famatinite-type In₀.₂₅Ga₀.₇₅P was studied in DFT-PBEsol, where its density equals 4.362 g/cm³, its mean distance to the nearest neighbour equals 2.377 Å, its lattice constant a equals 5.549 Å, its lattice constant c equals 11.08 Å and its mean distance from the Ga site to its 4 nearest neighbours equals 2.364 Å.

cubic CdF₂ (uniaxially strained by -3% along [001]) was studied in DFT-PBEsol, where its density equals 6.513 g/cm³, its mean distance to the nearest neighbour equals 2.319 Å, its shortest distance from F to its first shell of neighbours equals 2.319 Å, its longest distance from F to its first shell of neighbours equals 2.319 Å and its mean transverse strain equals 0.871 %. Experimentally, unstrained CdF2 (Fm-3m) has a density of 6.33 g/cm³ (298 K).